Simulation summary

formula & system & theory & remark & result \\
\hline
CH$_{3}$CH$_{2}$OH* → CH$_{3}$CHOH* + H* on Ru(0001) at an hfac precoverage of 1.3 nm⁻² & 1.59 nm² cell, hfac: hexafluoroacetylacetonate & r2SCAN+rVV10//rev-vdW-DF2 & the same calculation in rev-vdW-DF2 missed its lab check on clean surfaces' barriers; any barrier to entering the layer is left out & energy of the activated complex relative to the reactant in the gas phase -0.66 eV \\
reaction Mo((CH$_{3}$)$_{3}$CN)2(N(CH$_{3}$)$_{2}$)2* → Mo(CH$_{3}$C(CH$_{2}$)(CH$_{3}$)N)((CH$_{3}$)$_{3}$CN)(N(CH$_{3}$)$_{2}$)2* + H* on Mo(321) precovered with 5.4 CH$_{3}$ per nm² & simulation cell of 1.67 nm² in the surface plane & RPBE//rev-vdW-DF2 & the layer rearranges into a higher form than its reference, and a lower one may exist; the search may have missed a lower arrangement of the layer & energy of the activated complex relative to the reactant in the gas phase 4.37 eV; difference in gas-referenced transition-state energy between the covered and clean surfaces (covered − clean) 4.53 eV \\
the reaction H2O2* → 2 OH* on Rh(111) precovered with 1.9 (EtCp) per nm² & 1.57 nm² cell & r2SCAN+rVV10//rev-vdW-DF2 & the same calculation in rev-vdW-DF2 missed its lab check on clean surfaces' barriers; any barrier to entering the layer is left out; the slab's lower magnetic state isn't used; the top lies below the separated reactants or products & energy of the activated complex relative to the reactant in the gas phase -0.78 eV \\